First-principles data

At the rev-vdW-DF2 level, an ordered monolayer of the silanetriol C12H12O3Si (O-H* + R-Si(OH)3 → O-Si(OH)2R* + H2O, R = biphenyl-4-yl) on OH-terminated α-cristobalite SiO2(101) (single silanols, 4.9 nm⁻²) (packing density 2.45 molecules/nm², 1 per supercell) (remark: this kind of calculation missed its lab check; the silanes aren't cross-linked) shows a coating thickness t (highest atom of the surface before coating to highest atom of the monolayer, H ignored) of 6.6 angstrom. According to RPBE//r2SCAN+rVV10, an inhibitor layer of methanesulfonic acid (bound by MeSO3H → CH3SO3* + ½ H2) on Cu(111) (clean surface) (lateral cell area: 1.48 nm²) (remark: r2SCAN+rVV10 missed its lab check on layers' densities and losses) has an areal density at saturation (limit: no sites left, or further molecules bound more than 0.8 eV less strongly than the first) of 4.0 molecules per nm². According to HSE06 hybrid DFT, interstitial Ta in monoclinic HfO2 (P21/c) (with the pure elements as reservoirs) (remark: a lower state may be missing; a hybrid suits this metal reservoir poorly; not checked against measurements) has a formation energy at the VBM for charge state 0 of 6.82 eV and a formation energy at the VBM for charge state -1 of 11.83 eV. According to rev-vdW-DF2, the dissociation of adsorbed CCHCHCHCHC into adsorbed CHCHCHC and CHC on the Si-terminated C54 TiSi2(111) surface (remark: this method missed its lab check; the barrier may be far too high, as the path may not begin at the reactant's lowest pose) has an intrinsic activation energy of the surface step, from the adsorbed reactant of 1.10 eV. At the r2SCAN meta-GGA level, amorphous InGaZnO4 (cooled at 270 K/ps) (remark: a learned potential made the glass) shows an electronic dielectric constant ε∞ of 3.99 and a density of 5.75 g/cm³. According to optB86b-vdW on r2SCAN geometries, vacancy-assisted zinc migration in HfN (No. 225) (replacing nitrogen, with a nitrogen-site vacancy as its partner) (remark: not checked against measurements) has a vacancy–solute binding energy, positive for attraction of 0.24 eV. According to scalar-relativistic r2SCAN, a single gas-phase pair of neutral Rh and Cs atoms (lowest state found, φ defined by V(r) = (Z_1Z_2e²/4πε_0r)φ(r)) (remark: not checked against measurements) has a screening function Φ(R = 1.4 Å) of 0.00164, a screening function Φ(R = 1.5 Å) of 0.00107, a screening function Φ(R = 1.6 Å) of 0.000670, a screening function Φ(R = 1.8 Å) of 0.000196, a screening function Φ(R = 2 Å) of -1.74e-05 and a screening function Φ(R = 2.2 Å) of -9.32e-05. According to r2SCAN+rVV10, H2S adsorbed on Ru(0001) bearing a monolayer H overlayer in fcc hollows (undissociated, 0.99 molecules/nm²) (remark: not checked against measurements) has an adsorbate binding energy Eb (more negative = stronger binding) of -0.21 eV.